Computed values

PBE0-D3(BJ) gives the gas-phase reaction ZnH2 + NH3 → ZnH(NH2) + H2 (remark: not checked against measurements; the barrier from the reactants' complex may be much higher) a one-step activation enthalpy at 298 K relative to the separated reactants of 89.0 kJ mol⁻¹ and an entropy of activation at 298 K and 1 bar (elementary step, from separated reactants) of -113 J/(mol K).
CCSD(T)//PBE0-D3(BJ) gives the gas-phase reaction Ti(OMe)4 + H2 → TiH(OMe)3 + MeOH (remark: not checked against measurements) a one-step activation enthalpy at 298 K relative to the separated reactants of 138.3 kJ mol⁻¹.